{"formula": "AlN", "case": "defect pair of Be incorporated on the Al sublattice and Mg incorporated on the Al sublattice, most favourable atomic arrangement for each defect charge", "xc": "r²SCAN", "remark": "not checked against measurements", "lowest principal value of the force dipole tensor at defect charge q = -1, Fermi level at the top of the valence band (positive when it dilates the crystal) [eV]": -8.0, "intermediate principal value of the elastic dipole tensor (positive = expansive) for charge state -1, Fermi level at the VBM [eV]": 6.0, "largest elastic dipole eigenvalue at charge -1, Fermi energy at the valence-band maximum (positive if the lattice expands) [eV]": 6.4}
{"formula": "ordered GeSe0.75S0.25", "sg": "No. 2", "case": "Si interstitial, alloy with ordered site occupancies", "xc": "G₀W₀@r2SCAN + r2SCAN+rVV10 relaxation energies", "remark": "a lower state may be missing; not converged with the cell's size; not checked against measurements", "ε(0/2+) − Ev [eV]": 0.72}
{"formula": "bare Al(111)", "case": "reaction SiH2Cl* → SiH2* + Cl* (further dissociation; following SiH2Cl2 → SiH2Cl* + Cl*; the grafted Si is bonded to one Al of the surface), 1.10 nm² cell", "xc": "r2SCAN+rVV10", "remark": "not checked against measurements", "ΔE_rxn [eV]": 0.13}
{"formula": "galena (PbS)", "case": "Nb incorporated on the Pb sublattice", "xc": "HSE06", "remark": "spin-orbit coupling matters here, and is left out; less sure for a partly filled d or f shell; this method missed its lab check", "ε(2+/3+) − Ev [eV]": 0.55, "Ec − ε(2+/3+) [eV]": 0.26}